ωB97M-V//ωB97X-D3(BJ) predicts that the gas-phase dissociative ionization e⁻ + ZnCl(OiPr) → Zn(OiPr)⁺ + Cl + 2 e⁻ (remark: not checked against measurements) has a thermochemical onset at 0 K of 12.57 eV.

r2SCAN gives diffusion of the Al self-interstitial along the Σ5 (310)[001] symmetric tilt grain boundary in L12 Al3Sc (remark: not checked against measurements; may depend on the cell's width) a migration energy along [1-30] of 1.91 eV, an excess migration barrier over bulk for the easiest direction of -0.05 eV and a migration barrier in the easiest direction minus the bulk's, plus the segregation energy of -2.37 eV.

CCSD(T) with measured sublimation enthalpies and rev-vdW-DF2's formation energy of the solid predicts that the deposition of TaSi₂(s) from TaI₅(g) and 13/4 SiH₄(g), releasing 5/4 SiI₄(g) and 13/2 H₂(g) has a reaction enthalpy at 298 K of -2.15 eV.

PBEsol ΔSCF on r2SCAN+rVV10 geometries gives a Cl atom (bonded to Hf of the surface; accepting an H bond from O) of reacted Si(nPr)Cl3 (split into C3H7Cl2Si (on Hf and O) and Cl (on Hf)) on hydroxylated m-HfO₂(-111) with terminal and bridging OH coverages of 2.3 and 2.3 nm⁻² (0.76 nm⁻² coverage) (remark: not checked against measurements; other products may be lower) a core-level Cl 2p3/2 binding-energy shift (relative to Cl bonded to Si in gaseous Si(nPr)Cl3) of -3.22 eV.